Computed values

the gas-phase ligand exchange PtCl2(CO)2 + AlI3 → PtClI(CO)2 + AlClI2 by ωB97M-V//ωB97X-D3(BJ) (remark: not checked against measurements; the saddle lies below the separated products) => activation enthalpy at 298 K (from separated reactants, singlet path) -68.9 kJ/mol